Simulation summary

Calculations on monoclinic (P21/c) HfO2 (clamped to the polar phase's (001) plane at +1% biaxial strain, in its own lowest orientation) with r²SCAN+rVV10 (remark: not checked against measurements) yield an energy difference from the polar Pca2_1 film, E − E_film(Pca2_1) of -42.3 meV per formula unit.